Calculated properties

[HSE06] CaAu2Si2 in I4/mmm: calculated bandgap energy = 0.00 eV